* YMnRuP2 (I-4m2): r²SCAN with spin–orbit coupling orbital contribution to the Mn magnetic moment with spins oriented along [1 0 0.21] 0.023 Bohr magnetons, orbital contribution to the Ru magnetic moment with spins oriented along [1 0 0.21] -0.002 Bohr magnetons, μ_orb of Mn (spins ∥ b) 0.030 Bohr magnetons, μ_orb of Ru (spins ∥ b) -0.001 Bohr magnetons
* Co5RhZr6 (Cmmm): r²SCAN with spin–orbit coupling μ_orb of Rh (spins ∥ b) 0.020 Bohr magnetons, orbital magnetic moment of rhodium with spins along c 0.019 Bohr magnetons